| Formula | Space group | Theory | Net moment [μB/atom] |
|---|---|---|---|
| GdMoO₄ | I4₁/amd | HISS | 1.33 |